First-principles data

- RuAl in Pm-3m, step along [1-11] on the (110) surface, unreconstructed, one layer high, from the vicinal (6 5 -1) surface with terraces 13.4 Å wide: RPBE on rescaled PBEsol geometries (remark: such dipoles came out smaller than the few measured ones) step-induced dipole moment μ per edge repeat (μ > 0 lowers the work function) 0.076 D
- NiSi2, close-packed step with a triangular microfacet (type B) between (111) terraces, fluorite structure, unreconstructed, full Si-Ni-Si trilayer termination, stoichiometric single-layer step on vicinal (110), terrace width 4.4 Å, most stable edge in PBEsol at midpoint chemical potentials, lowest-coordinated edge atom 6-fold Ni: GGA-PBEsol (remark: such dipoles came out smaller than the few measured ones) step-induced dipole moment μ per edge repeat (μ > 0 lowers the work function) -0.047 D
- Ir in Fm-3m, [011] step on the (100) surface, one atomic layer in height, derived from (5 -1 1) without reconstruction, steps separated by terraces of width 6.8 Å: r2SCAN+rVV10 on rescaled PBEsol geometries (remark: such dipoles came out smaller than the few measured ones) step-induced dipole moment μ per edge repeat (μ > 0 lowers the work function) 0.126 D
- TiN in Fm-3m, [011] step on the (100) surface, unreconstructed monolayer-high step on vicinal (3 -1 1) with 4.5 Å wide terraces, second most favorable edge termination in PBEsol at the midpoint of the chemical potential range, 3-fold Ti as its least coordinated atom, N-deficient by 0.5 atoms per step repeat compared with bulk plus terraces: r2SCAN+rVV10 on rescaled PBEsol geometries (remark: run without spin, though a magnetic state lies lower; such dipoles came out smaller than the few measured ones) step-induced dipole moment μ per edge repeat (μ > 0 lowers the work function) -0.234 D
- CoSi2, A step (close-packed, with a square microfacet) on the (111) surface, fluorite structure, unreconstructed, terrace ending in a whole Si-Co-Si layer, one layer high, from the vicinal (112) surface with terraces 8.7 Å wide, lowest-energy edge termination in PBEsol at midway chemical potentials, whose least coordinated atom is Si with 5 neighbours, with 1 more Si atom per period than the crystal and its terraces would have: r2SCAN+rVV10 on rescaled PBEsol geometries (remark: such dipoles came out smaller than the few measured ones) step-induced dipole moment μ per edge repeat (μ > 0 lowers the work function) 0.335 D
- Cu in Fm-3m, non-close-packed step running along [11-2] on the (111) surface, one atomic layer in height, derived from (465) without reconstruction, steps separated by terraces of width 12.6 Å: r2SCAN+rVV10 on rescaled PBEsol geometries (remark: such dipoles came out smaller than the few measured ones) step-induced dipole moment μ per edge repeat (μ > 0 lowers the work function) 0.311 D
- WSi2, [1-10] step on the (110) surface, C11b structure, unreconstructed, one layer high, from the vicinal (1 1 -1) surface with terraces 7.8 Å wide, lowest-energy edge termination in PBEsol at midway chemical potentials, whose least coordinated atom is Si with 5 neighbours, with 1 more Si atom per period than the crystal and its terraces would have: r2SCAN+rVV10 on rescaled PBEsol geometries (remark: such dipoles came out smaller than the few measured ones) step-induced dipole moment μ per edge repeat (μ > 0 lowers the work function) -0.112 D
- MoSi2, step along [1-10] on the (110) surface, C11b structure, unreconstructed, one layer high, from the vicinal (1 1 -1) surface with terraces 7.8 Å wide, third lowest-energy edge termination in PBEsol at midway chemical potentials, whose least coordinated atom is Mo with 5 neighbours, with 1 fewer Si atom per period than the crystal and its terraces would have: LDA on rescaled PBEsol geometries (remark: such dipoles came out smaller than the few measured ones) step-induced dipole moment μ per edge repeat (μ > 0 lowers the work function) 0.478 D
- NiAl in Pm-3m, [001] step on the (110) surface, vicinal (320), terrace width = 10.1 Å, step height = 1 layer, unreconstructed, minimum-energy edge termination (PBEsol, midpoint μ), CN_min = 8 (Al), Al excess vs bulk + terraces = 0.5 atoms/period: LDA on rescaled PBEsol geometries (remark: such dipoles came out smaller than the few measured ones) step-induced dipole moment μ per edge repeat (μ > 0 lowers the work function) 0.266 D
- Ti in P63/mmc, close-packed ledges of alternating A and B character on the (0001) surface plane, vicinal (01-16), 7.5 Å terraces, step height 1 ML, no reconstruction, avg. of 2 alternating steps: RPBE on rescaled PBEsol geometries (remark: such dipoles came out smaller than the few measured ones) step-induced dipole moment μ per edge repeat (μ > 0 lowers the work function) 0.354 D
- Mo in Im-3m, [010] step on the (100) surface, one atomic layer in height, derived from (501) without reconstruction, steps separated by terraces of width 7.8 Å: LDA on rescaled PBEsol geometries (remark: such dipoles came out smaller than the few measured ones) step-induced dipole moment μ per edge repeat (μ > 0 lowers the work function) 0.036 D
- W in Im-3m, [1-11] step on the (110) surface, one atomic layer in height, derived from (6 5 -1) without reconstruction, steps separated by terraces of width 14.2 Å: LDA on rescaled PBEsol geometries (remark: such dipoles came out smaller than the few measured ones) step-induced dipole moment μ per edge repeat (μ > 0 lowers the work function) 0.143 D
- Al3Sc, A step (close-packed, with a square microfacet) on the (111) surface, L12 structure, unreconstructed, one layer high, from the vicinal (223) surface with terraces 11.6 Å wide, second lowest-energy edge termination in PBEsol at midway chemical potentials, whose least coordinated atom is Al with 7 neighbours, with 0.33 fewer Sc atoms per period than the crystal and its terraces would have: r2SCAN+rVV10 on rescaled PBEsol geometries (remark: such dipoles came out smaller than the few measured ones) step-induced dipole moment μ per edge repeat (μ > 0 lowers the work function) 0.353 D
- Co in P63/mmc, close-packed steps (A and B in turn) on the (0001) surface, unreconstructed, one layer high, from the vicinal (01-16) surface with terraces 6.4 Å wide, mean of two alternating steps: RPBE on rescaled PBEsol geometries (remark: such dipoles came out smaller than the few measured ones) step-induced dipole moment μ per edge repeat (μ > 0 lowers the work function) 0.177 D
- Ta in Im-3m, [1-11] step on the (110) surface, one atomic layer in height, derived from (4 3 -1) without reconstruction, steps separated by terraces of width 9.4 Å: GGA-PBEsol (remark: such dipoles came out smaller than the few measured ones) step-induced dipole moment μ per edge repeat (μ > 0 lowers the work function) 0.345 D
- Ru in P63/mmc, [0001] step on the (10-10) surface, (3-1-20) vicinal slab, no reconstruction, step height 1 layer, terrace width 6.7 Å, short first interlayer spacing on the terrace, second-lowest-energy step-edge termination (PBEsol), minimum coordination number 5 at Ru: RPBE on rescaled PBEsol geometries (remark: such dipoles came out smaller than the few measured ones) step-induced dipole moment μ per edge repeat (μ > 0 lowers the work function) 0.379 D